Simulation summary

Task: estimate the hybrid DFT (HSE06) result for a neutral vacant oxygen site (site 1 of 4) in Ta$_2$ZrMgO$_8$ (#3) (calculated in a cell of 24 atoms).
Answer: theoretical widest gap near the Fermi level 2.987 eV and theoretical gap between filled and empty levels 2.087 eV